Calculated properties

* TiSi2 (Strukturbericht C54), (101) twin boundary, Ti on Si site, one antisite atom per 0.80 nm², with a the shortest axis and c the longest: RPBE (remark: not checked against measurements) segregation energy from a substitutional site in bulk TiSi2 (negative if bound) (most stable site) -0.60 eV